Calculated properties

Crystal & Space group & Theory & Remark & Result & experiment \\
\hline
BaMg$_{2}$Sb$_{2}$ & P-3m1 & DFT-r2SCAN & - & electronic permittivity 8.78 & - \\
La$_{2}$Cu$_{2}$Br & P-6m2 & DFT-PBEsol & - & ratio of the highest to the lowest resistivity by direction 4.13; phonon-limited resistivity at 300 K along the best direction 67.97 μΩ cm; resistivity at 300 K of a square wire 8 nm wide 80.4 μΩ cm & - \\
La$_{2}$BeN$_{2}$ & I4/mmm & DFT-PBE & - & magnetic moment 0.0 μB/atom & - \\
tetragonal RbCrF$_{3}$ perovskite & - & DFT-HSE06 & - & calculated least direct gap 3.95 eV & - \\
Li3Cu3Nb2S8 & I213 & DFT-r2SCAN & - & volume 24 Å³/atom & - \\
Hf3AlC2 MAX phase & P63/mmc & DFT-r2SCAN & - & formation energy -0.9 eV/atom & - \\
TbInTa$_{2}$O$_{8}$ & P2 & DFT-r2SCAN & - & density 8.49 g/cm³ & - \\
Mg$_{3}$Ag & Fm-3m & DFT-r2SCAN & - & magnetic moment 0.0 μB/atom & - \\
Sc3Ta3O2Se10 & P-1 & r2SCAN+rVV10 & - & magnetic moment 0.0 μB/atom & - \\
GaSn2Br5 & Pbcn & r2SCAN+rVV10 with independent particles and HSE06's gap, at 589 nm & - & birefringence at 589 nm, if that lies below the direct gap 0.141; refractive index at 589 nm, if that lies below the direct gap 2.63 & - \\
Zr$_{8}$Ti$_{2}$Sb$_{7}$ & P-31m & DFT-r2SCAN & - & formation energy -0.8 eV/atom & - \\
B2 CoAl & - & DFT-r2SCAN & - & formation energy -0.5 eV/atom & formation enthalpy = -26.4 kcal/mol (CsCl type) \\
SrCrMoS4 & Pm & r2SCAN+rVV10 & - & density 4.04 g/cm³; energy above competing phases 149 meV/atom; cohesive energy 4.69 eV/atom & - \\
rhombohedral BaTiO$_{3}$ & - & DFT-HSE06 & - & formation energy -3.2 eV/atom & BaTiO3 (P4mm): formation enthalpy = -1659.8 kJ/mol, or -3.4405 eV/atom (298 K) \\
LiCa$_{2}$IO$_{6}$ & R-3 & DFT-HSE06 & - & calculated least direct gap 5.21 eV & - \\
YSBr & Pnma & DFT-r2SCAN & without LO-TO splitting & highest zone-center phonon 285 cm-1 & - \\